Calculated properties

r2SCAN meta-GGA gives Au3 Ca2 Y1 (010) [No. 65] (15.2 Å thick film) a surface energy per unit area of 0.71 J m-2. BEEF-vdW gives a (001) slab of Bi1 Ni1 Se1 (around 9 angstroms thick, outermost bismuth swapped out for indium) an electron work function of 4.42 eV. DFT (PBEsol) predicts that an As-for-Rh substitution in A15 Nb₃Rh (1 out of 8) has a ΔE_sub of -0.49 eV. HSE06 hybrid DFT gives a Ga-for-Zn substitution (site 1 of 3) in Mg2 O7 Zn5 [No. 12] (1 out of 15) a calculated maximum gap around the Fermi energy of 2.999 eV and a calculated highest occupied to lowest unoccupied eigenvalue gap of 0.000 eV. N12 predicts that F6 Ge1 Tl2 (112̄0) [No. 164] (11.6 Å thick film) has a conduction band minimum below the vacuum level of 2.72 eV. r2SCAN+SOC gives a Ca-for-Ba substitution in Ba1 Ge1 Ir1 [No. 198] (1 out of 8) a density of states N(E) averaged over approximately EF ± 0.4 eV of 0.520 states/eV per atom. HISS predicts that Nb4 Ni1 P1 (101) [No. 124] (7.7 Å thick film) has an electron work function of 4.11 eV. DFT-LDA predicts that Fe2 Nb1 Ti3 (110) [No. 123] (10.4 Å thick film) has an electron work function of 4.46 eV.